Calculated properties

r²SCAN predicts that GaTeCl in Pnnm has an average electron effective mass of 0.51 m_e. r2SCAN+rVV10 gives Cs2AgAlAs2 in Ibam, No. 72 an atomic volume of 28.6 Å^3/atom. r2SCAN+rVV10 predicts that MnGe3Se4 in R3m, No. 160 has a DOS effective mass of electrons mde of 0.53 m_e, an effective electron mass mn* in the direction of lowest mass of 0.21 m_e, a heaviest principal electron mass of 0.34 m_e, a vertical energy gap from the conduction band edge to the next band up of 0.00 eV, a valence-band DOS effective mass of 0.15 m_e and a minimum eigenvalue of the hole effective-mass tensor of 0.07 m_e. GGA-PBEsol gives BaPt2Al2 in P4/nmm (wavelength: 633, thickness: 10) a color coordinate b* of 14, a chroma C* of 15, a flat-surface absorptance averaged over the solar spectrum of 35 %, a light transmittance τv of a layer of thickness 10 nm under daylight illumination of 36 %, a width of the photon-energy interval showing hyperbolic behaviour of 0.00 eV and a reflectance contrast between polarisations at 633 nm of 10 points. r2SCAN+rVV10 gives cubic K2SiH6 in Fm-3m, No. 225 a pressure dependence of the mean index of refraction d⟨n⟩/dP of 18.70 10⁻³ per GPa, a maximum stress-optic coefficient of 8.3 per TPa, a highest AO figure of merit for longitudinal acoustic waves of 5.11 10⁻¹⁵ s³/kg and a maximum Brillouin figure of merit n⁷p²/(ρv) of 201.2 10⁻⁹ m² s/kg. r²SCAN gives Li5OBr3 in Immm, No. 71 a net spin moment of 0.00 Bohr magnetons per atom. r2SCAN+rVV10 gives CsPO3 in P21/c, No. 14 a calculated density of 3.90 g/cc, an energy above the convex hull of competing phases of -89 meV/atom and an atomisation energy per atom of 5.07 eV atom⁻¹. the Bethe-Salpeter equation (on r2SCAN's bands) predicts that GaAsO4 in C2221, No. 20 has a total oscillator strength of the lowest bright exciton of 1.52 per nm³, a singlet–triplet energy gap ΔEST of 354.7 meV, a first bright exciton's oscillator strength in its most strongly absorbed polarisation of 4.6 per nm³, a BSE-calculated electron–hole binding energy of the lowest-lying spin-singlet exciton of 0.877 eV, an energy of the first bright exciton relative to the lowest singlet exciton of 571 meV and an energy of the first non-dark singlet exciton relative to the lowest singlet of 209 meV.